Simulation summary

Cl on O's site in C6H4N4O3Zn (P21/c) (site 4e at 0.29 0.55 0.7, in equilibrium with the phases into which the crystal would decompose) was studied in r2SCAN+rVV10 with HSE06 band edges, where its midgap formation energy equals 0.59 eV.